## low-density amorphous structure of InGaZnO4 at 5.24 grams per cubic centimetre, Zn atom (bonded to 4 O at 1.90 to 2.22 Å), defect-free, quenched sample 7
LAK on r2SCAN geometries results
remark: such values missed their lab check; a learned potential made the glass
quadrupole coupling C_Q of ⁶⁷Zn: 30.6 MHz